LDA gives Si substituting for Sb (site 3 of 3) in In6AsSb5 (space group P-1) (1 in 10) (remark: doubtful: it includes the strain energy of another functional's geometry) a substitution energy E_sub of 0.9 eV.
r²SCAN gives Ni5Pd2Fe (space group C2/m, no. 12) a mean density of states in a window of roughly ±0.4 eV centred on EF of 0.908 states/eV per atom, an electron spin polarization in an energy window around EF of -64.33 % and a maximum local spin moment of 3.106 Bohr magnetons.
TM predicts that AlVO4 (space group Fd-3m) has a ΔHf of -2.5 eV atom⁻¹.
GGA-PBEsol gives the (100) surface of InAl4P5 (space group I-4) (17.5 Å film) an electron affinity (EA) of 4.4 eV.
r²SCAN predicts that In4Au5Ni (space group C2/m, no. 12) has a lattice parameter a of 18.77 Å, a unit-cell edge length b of 4.030 Å, a unit-cell edge length c of 5.458 Å, a mass density of 12.24 g/cm^3, an average nearest-neighbor distance of 2.690 Å and an angle β between the conventional lattice vectors a and c of 99.24 degrees.
r2SCAN+SOC predicts that the point defect Cd_{Ag} (next to 6 Ag and 6 Pd) in Ag5Pd4 (space group I4/mmm, no. 139) (substituted fraction x = 1/15) (remark: doubtful) has a mean density of states in a window of roughly ±0.4 eV centred on EF of 0.400 states/eV per atom.
r2SCAN+SOC gives BiSc4SbS2 (space group C2/c, no. 15) a mean density of states in a window of roughly ±0.4 eV centred on EF of 0.484 states/eV per atom.
r2SCAN+D3(BJ) predicts that a freestanding sheet of In2ScSe4 (space group R-3m, no. 166) (1 layer thick) has a calculated bandgap of 0.0 eV.